DFT results

amorphous indium silicon oxide (In:Si = 5:1 in atomic ratio) with interstitial hydrogen, 155-atom sample no. 2
functional: HSE06 (relaxed in HSE06) + transition-state theory with r2SCAN prefactors
remark: a learned potential made the glass; the activation energy is too high, to judge by measurements on In-Ga-Zn oxides
log10 of the defect diffusion coefficient in cm²/s for charge state +1 at 100 °C: -18.4
log10 of the defect diffusion coefficient in cm²/s for charge state +1 at 200 °C: -14.8
log10 of the defect diffusion coefficient in cm²/s for charge state +1 at 300 °C: -12.4
log10 of the defect diffusion coefficient in cm²/s for charge state +1 at 400 °C: -10.8

oxygen vacancy in amorphous Ga–Zn–O (Ga:Zn = 5:1), 174-atom sample no. 5
functional: HSE06 (relaxed in HSE06) + transition-state theory with r2SCAN prefactors
remark: a learned potential made the glass; not checked against measurements; the highest saddle's energy is only estimated; corrected for the glass's own relaxation
log₁₀(D / cm² s⁻¹) at 100 °C for E_F = E_CBM, including trapping at q = 0: -31.5
log₁₀(D / cm² s⁻¹) at 200 °C for E_F = E_CBM, including trapping at q = 0: -24.9
log₁₀(D / cm² s⁻¹) at 300 °C for E_F = E_CBM, including trapping at q = 0: -20.6
log₁₀(D / cm² s⁻¹) at 400 °C for E_F = E_CBM, including trapping at q = 0: -17.6

interstitial hydrogen in amorphous indium tungsten zinc oxide (In:W:Zn = 3:1:2), 155-atom sample no. 6
functional: r2SCAN + transition-state theory
remark: a learned potential made the glass; the activation energy is too high, to judge by measurements on In-Ga-Zn oxides
log10 of the defect diffusion coefficient in cm²/s for charge state +1 at 100 °C: -17.8
log10 of the defect diffusion coefficient in cm²/s for charge state +1 at 200 °C: -14.3
log10 of the defect diffusion coefficient in cm²/s for charge state +1 at 300 °C: -12.1
log10 of the defect diffusion coefficient in cm²/s for charge state +1 at 400 °C: -10.5

interstitial H in amorphous InGaZnO4, 168-atom sample no. 4
functional: HSE06 + transition-state theory with r2SCAN prefactors
remark: a learned potential made the glass; the activation energy is too high, to judge by measurements
log10 of the defect diffusion coefficient in cm²/s for charge state +1 at 100 °C: -18.9
log10 of the defect diffusion coefficient in cm²/s for charge state +1 at 200 °C: -15.0
log10 of the defect diffusion coefficient in cm²/s for charge state +1 at 300 °C: -12.5
log10 of the defect diffusion coefficient in cm²/s for charge state +1 at 400 °C: -10.7

oxygen vacancy in amorphous In–Ga–Zn–O (In:Ga:Zn = 3:1:2), 168-atom sample no. 4
functional: r2SCAN + transition-state theory
remark: a learned potential made the glass; not checked against measurements; corrected for the glass's own relaxation
log₁₀(D / cm² s⁻¹) at 100 °C for E_F = E_CBM, including trapping at q = 0: -20.9

amorphous indium hafnium oxide (In:Hf = 5:1 in atomic ratio) with interstitial hydrogen, 155-atom sample no. 1
functional: DD-PBE0 + transition-state theory with r2SCAN prefactors
remark: a learned potential made the glass; the activation energy is too high, to judge by measurements on In-Ga-Zn oxides
log10 of the defect diffusion coefficient in cm²/s for charge state +1 at 100 °C: -18.5
log10 of the defect diffusion coefficient in cm²/s for charge state +1 at 200 °C: -14.9
log10 of the defect diffusion coefficient in cm²/s for charge state +1 at 300 °C: -12.5
log10 of the defect diffusion coefficient in cm²/s for charge state +1 at 400 °C: -10.8

interstitial hydrogen in amorphous indium gallium zinc oxide (In:Ga:Zn = 1:1:4), 156-atom sample no. 5
functional: HSE06 + transition-state theory with r2SCAN prefactors
remark: a learned potential made the glass; the activation energy is too high, to judge by measurements
log10 of the defect diffusion coefficient in cm²/s for charge state +1 at 100 °C: -17.8
log10 of the defect diffusion coefficient in cm²/s for charge state +1 at 200 °C: -14.1
log10 of the defect diffusion coefficient in cm²/s for charge state +1 at 300 °C: -11.7
log10 of the defect diffusion coefficient in cm²/s for charge state +1 at 400 °C: -10.1

amorphous indium gallium oxide (In:Ga = 1:2 in atomic ratio) with interstitial hydrogen, 180-atom sample no. 1
functional: HSE06 + transition-state theory with r2SCAN prefactors
remark: a learned potential made the glass; the activation energy is too high, to judge by measurements
log10 of the defect diffusion coefficient in cm²/s for charge state +1 at 100 °C: -19.1
log10 of the defect diffusion coefficient in cm²/s for charge state +1 at 200 °C: -15.5
log10 of the defect diffusion coefficient in cm²/s for charge state +1 at 300 °C: -13.1
log10 of the defect diffusion coefficient in cm²/s for charge state +1 at 400 °C: -11.4

amorphous indium zinc oxide (In:Zn = 1:5 in atomic ratio) with interstitial hydrogen, 150-atom sample no. 6
functional: r2SCAN + transition-state theory
remark: a learned potential made the glass; the activation energy is too high, to judge by measurements
log10 of the defect diffusion coefficient in cm²/s for charge state +1 at 100 °C: -13.7
log10 of the defect diffusion coefficient in cm²/s for charge state +1 at 200 °C: -11.3
log10 of the defect diffusion coefficient in cm²/s for charge state +1 at 300 °C: -9.7
log10 of the defect diffusion coefficient in cm²/s for charge state +1 at 400 °C: -8.5

amorphous indium tungsten oxide (In:W = 5:1 in atomic ratio) with interstitial hydrogen, 165-atom sample no. 6
functional: DD-PBE0 + transition-state theory with r2SCAN prefactors
remark: a learned potential made the glass; the activation energy is too high, to judge by measurements on In-Ga-Zn oxides
log10 of the defect diffusion coefficient in cm²/s for charge state +1 at 100 °C: -20.0
log10 of the defect diffusion coefficient in cm²/s for charge state +1 at 200 °C: -15.7
log10 of the defect diffusion coefficient in cm²/s for charge state +1 at 300 °C: -13.0
log10 of the defect diffusion coefficient in cm²/s for charge state +1 at 400 °C: -11.0

amorphous gallium zinc oxide (Ga:Zn = 1:1 in atomic ratio) with interstitial hydrogen, mean over samples
functional: DD-PBE0 + transition-state theory with r2SCAN prefactors
remark: a learned potential made the glass; the activation energy is too high, to judge by measurements
log10 of the defect diffusion coefficient in cm²/s for charge state +1 at 100 °C: -17.3
log10 of the defect diffusion coefficient in cm²/s for charge state +1 at 200 °C: -14.0

interstitial H in amorphous In-Ga-Zn oxide (In:Ga:Zn = 1:3:6), 154-atom sample no. 7
functional: r2SCAN + transition-state theory
remark: a learned potential made the glass; the activation energy is too high, to judge by measurements
log₁₀(D / cm² s⁻¹) at 100 °C for E_F = E_CBM, including trapping at q = -1: -15.5
log₁₀(D / cm² s⁻¹) at 200 °C for E_F = E_CBM, including trapping at q = -1: -12.5
log₁₀(D / cm² s⁻¹) at 300 °C for E_F = E_CBM, including trapping at q = -1: -10.5
log₁₀(D / cm² s⁻¹) at 400 °C for E_F = E_CBM, including trapping at q = -1: -9.2

interstitial H in amorphous In-Hf-Zn oxide (In:Hf:Zn = 3:1:2), 145-atom sample no. 4
functional: r2SCAN + transition-state theory
remark: a learned potential made the glass; the activation energy is too high, to judge by measurements on In-Ga-Zn oxides
log10 of the defect diffusion coefficient in cm²/s for charge state +1 at 100 °C: -19.1
log10 of the defect diffusion coefficient in cm²/s for charge state +1 at 200 °C: -15.6
log10 of the defect diffusion coefficient in cm²/s for charge state +1 at 300 °C: -13.3
log10 of the defect diffusion coefficient in cm²/s for charge state +1 at 400 °C: -11.7

oxygen vacancy in amorphous In–Ga–Zn–O (In:Ga:Zn = 5:1:6), 162-atom sample no. 7
functional: HISS + transition-state theory with r2SCAN prefactors
remark: a learned potential made the glass; not checked against measurements; corrected for the glass's own relaxation
log10 of the defect diffusion coefficient in cm²/s for charge state +2 at 100 °C: -22.9
log10 of the defect diffusion coefficient in cm²/s for charge state +2 at 200 °C: -18.2
log10 of the defect diffusion coefficient in cm²/s for charge state +2 at 300 °C: -15.0
log10 of the defect diffusion coefficient in cm²/s for charge state +2 at 400 °C: -12.9

interstitial H in amorphous In-Sn oxide (In:Sn = 9:1), 153-atom sample no. 1
functional: r2SCAN + transition-state theory
remark: a learned potential made the glass; the activation energy is too high, to judge by measurements on In-Ga-Zn oxides
log10 of the defect diffusion coefficient in cm²/s for charge state +1 at 100 °C: -17.8
log10 of the defect diffusion coefficient in cm²/s for charge state +1 at 200 °C: -14.5
log10 of the defect diffusion coefficient in cm²/s for charge state +1 at 300 °C: -12.4
log10 of the defect diffusion coefficient in cm²/s for charge state +1 at 400 °C: -10.8

interstitial hydrogen in amorphous indium gallium magnesium oxide (In:Ga:Mg = 1:1:1), mean over samples
functional: HSE06 (relaxed in HSE06) + transition-state theory with r2SCAN prefactors
remark: a learned potential made the glass; the activation energy is too high, to judge by measurements on In-Ga-Zn oxides
log10 of the defect diffusion coefficient in cm²/s for charge state +1 at 100 °C: -19.8
log10 of the defect diffusion coefficient in cm²/s for charge state +1 at 200 °C: -15.8
log10 of the defect diffusion coefficient in cm²/s for charge state +1 at 300 °C: -13.2
log10 of the defect diffusion coefficient in cm²/s for charge state +1 at 400 °C: -11.4

interstitial H in amorphous In-Ga-Zn oxide (In:Ga:Zn = 1:1:2), 162-atom sample no. 5
functional: HISS + transition-state theory with r2SCAN prefactors
remark: a learned potential made the glass; the activation energy is too high, to judge by measurements
log10 of the defect diffusion coefficient in cm²/s for charge state +1 at 100 °C: -19.7
log10 of the defect diffusion coefficient in cm²/s for charge state +1 at 200 °C: -15.8

interstitial hydrogen in amorphous indium gallium zinc oxide (In:Ga:Zn = 5:1:3), 168-atom sample no. 5
functional: HISS + transition-state theory with r2SCAN prefactors
remark: a learned potential made the glass; the activation energy is too high, to judge by measurements
log10 of the defect diffusion coefficient in cm²/s for charge state +1 at 100 °C: -22.5
log10 of the defect diffusion coefficient in cm²/s for charge state +1 at 200 °C: -17.7

an O vacancy in amorphous In-Zn oxide (In:Zn = 1:3), 153-atom sample no. 5
functional: HISS + transition-state theory with r2SCAN prefactors
remark: a learned potential made the glass; not checked against measurements
log10 of the defect diffusion coefficient in cm²/s for charge state +2 at 100 °C: -20.4
log10 of the defect diffusion coefficient in cm²/s for charge state +2 at 200 °C: -16.0
log10 of the defect diffusion coefficient in cm²/s for charge state +2 at 300 °C: -13.2
log10 of the defect diffusion coefficient in cm²/s for charge state +2 at 400 °C: -11.2

amorphous indium tin oxide (In:Sn = 5:1 in atomic ratio) with interstitial hydrogen, 155-atom sample no. 2
functional: HISS + transition-state theory with r2SCAN prefactors
remark: a learned potential made the glass; the activation energy is too high, to judge by measurements on In-Ga-Zn oxides
log10 of the defect diffusion coefficient in cm²/s for charge state +1 at 100 °C: -20.8
log10 of the defect diffusion coefficient in cm²/s for charge state +1 at 200 °C: -16.8
log10 of the defect diffusion coefficient in cm²/s for charge state +1 at 300 °C: -14.2
log10 of the defect diffusion coefficient in cm²/s for charge state +1 at 400 °C: -12.4

interstitial hydrogen in amorphous indium gallium zinc oxide (In:Ga:Zn = 2:1:2), 161-atom sample no. 5
functional: DD-PBE0 + transition-state theory with r2SCAN prefactors
remark: a learned potential made the glass; the activation energy is too high, to judge by measurements
log10 of the defect diffusion coefficient in cm²/s for charge state +1 at 100 °C: -20.0
log10 of the defect diffusion coefficient in cm²/s for charge state +1 at 200 °C: -16.1
log10 of the defect diffusion coefficient in cm²/s for charge state +1 at 300 °C: -13.5

oxygen vacancy in amorphous In–Ga–Zn–O (In:Ga:Zn = 3:2:1), 174-atom sample no. 6
functional: HSE06 + transition-state theory with r2SCAN prefactors
remark: a learned potential made the glass; not checked against measurements; corrected for the glass's own relaxation
log10 of the defect diffusion coefficient in cm²/s for charge state +2 at 100 °C: -22.7
log10 of the defect diffusion coefficient in cm²/s for charge state +2 at 200 °C: -17.7
log10 of the defect diffusion coefficient in cm²/s for charge state +2 at 300 °C: -14.4
log10 of the defect diffusion coefficient in cm²/s for charge state +2 at 400 °C: -12.0

interstitial H in amorphous In-Ga-Sn-Zn oxide (In:Ga:Sn:Zn = 2:1:1:2), 145-atom sample no. 5
functional: HSE06 (relaxed in HSE06) + transition-state theory with r2SCAN prefactors
remark: a learned potential made the glass; the activation energy is too high, to judge by measurements on In-Ga-Zn oxides
log10 of the defect diffusion coefficient in cm²/s for charge state +1 at 100 °C: -18.5
log10 of the defect diffusion coefficient in cm²/s for charge state +1 at 200 °C: -14.8
log10 of the defect diffusion coefficient in cm²/s for charge state +1 at 300 °C: -12.3
log10 of the defect diffusion coefficient in cm²/s for charge state +1 at 400 °C: -10.6